HSE06 hybrid DFT predicts that the (100) facet of Co₂Ge₃O₈ in C2/m, no. 12 (9.5 Å film) has an electron affinity of 2.26 eV.
EAM (force field) predicts that ordered Mo₀.₇₅W₀.₂₅Pt₂ in Immm, no. 71 has a B_0 of 205 GPa.
SOGGA gives Pt at the Ni position (Pt_Ni) in Fe₃Ni in Pm3̄n, no. 223 (12.5% Pt) a DOS within ~0.4 eV of E_F of 1.041 states/eV per atom, a near-E_F spin polarization of -38.80 %, a net spin magnetic moment per cell of 65.38 μB and a largest local spin magnetic moment μ_spin of 2.490 μB.
SevenNet-l3i5 (machine-learned potential) predicts that a neutral Si monovacancy (V_Si) (site 4 of 4) in ordered Sn₀.₁₂₅Si₀.₈₇₅C in C2, no. 5 (48-atom cell, from the pure elements) has a formation energy of 6.58 eV.